Calculated properties

WSi₂ in I4/mmm, Au diffusion by exchange with a vacancy, substitutional on the W site, paired with V_W | r2SCAN | Bader charge of Au (in the lowest state) -0.84 e | magnetic moment of Au (in the lowest state) 0.0 μB | relaxation volume (in the lowest state) 3.0 Å³ | shortest Au-Si distance (in the lowest state) 2.65 Å | shortest Au-W distance (in the lowest state) 3.19 Å
Al₃Ti in I4/mmm, point defect Au_{Al}, most stable of the symmetry-inequivalent sites | r2SCAN | Bader charge of Au -2.58 e | magnetic moment of Au 0.0 μB | relaxation volume 1.8 Å³ | shortest Au-Al distance 2.69 Å | shortest Au-Ti distance 2.91 Å
Au single atom + V_S(top) + V_S(bottom), nearest pair, in free-standing 1T-ZrS₂ monolayer, at the relaxed adatom position | r2SCAN+rVV10 | Bader charge of Au -0.62 e | Hirshfeld moment of Au 0.02 μB | net spin moment 1 μB | shortest Au-Zr distance 2.81 Å
AlNi in Pm3̄m, point defect Au_{Ni} | r2SCAN | Bader charge of Au -2.49 e | magnetic moment of Au 0.0 μB | relaxation volume 8.8 Å³ | shortest Au-Al distance 2.59 Å | shortest Au-Ni distance 2.87 Å
TaSi₂ in P6₂22, point defect Au_{Si} | r2SCAN | Bader charge of Au -1.10 e | magnetic moment of Au 0.0 μB | relaxation volume 7.6 Å³ | shortest Au-Si distance 2.57 Å | shortest Au-Ta distance 2.71 Å
NiSi in Pnma, Au diffusion by exchange with a vacancy, at a Si lattice site with a paired Si vacancy, cell axes ordered b < a < c | r2SCAN | Bader charge of Au (in the lowest state) -0.49 e | magnetic moment of Au (in the lowest state) 0.0 μB | relaxation volume (in the lowest state) -0.8 Å³ | shortest Au-Ni distance (in the lowest state) 2.52 Å | shortest Au-Si distance (in the lowest state) 2.58 Å
single interstitial Au atom in a-Cu₅₀Ta₅₀, relaxed from the largest voids, site-averaged | r2SCAN (remark: a learned potential made the glass) | Bader charge of Au (at the easiest hop's saddle) -1.06 e | Bader volume of Au (at the easiest hop's saddle) 20.4 Å³ | magnetic moment of Au (at the easiest hop's saddle) 0.0 μB | distance from Au to its nearest atom (at the easiest hop's saddle) 2.46 Å
single interstitial Au atom in a-As₂Se₃, charge q = +1, average of all cells | r2SCAN (remark: a learned potential made the glass) | Bader charge of Au (at the transition state of migration) 0.08 e | net spin moment (at the transition state of migration) 0 μB | distance from Au to its nearest atom (at the transition state of migration) 2.53 Å | strain energy of the glass (at the transition state of migration) 0.35 eV